| compound | system | theory | remark | Eb = [n E_adatom/slab − E_cluster/slab − (n − 1) E_slab]/n [eV] | single-atom removal energy, referenced to an isolated adatom on the surface [eV] | E_form per atom (vs. bulk metal) [eV] | Eb/n relative to isolated gas-phase atoms (positive = bound) [eV] |
|---|---|---|---|---|---|---|---|
| Zn_3 adsorbed on the (2×1) O/W(110) surface with 0.50 ML O in triply coordinated sites | most stable configuration found, no reaction with the surface | RPBE | the same calculation in r2SCAN+rVV10 missed its lab check | 0.18 | 0.31 | 0.20 | 0.54 |
| 3-atom magnesium nucleus on the surface of monolayer MoSe2 | most stable configuration found, no reaction with the surface | r²SCAN+rVV10 | this method missed its lab check | 0.36 | 0.68 | 1.04 | 0.78 |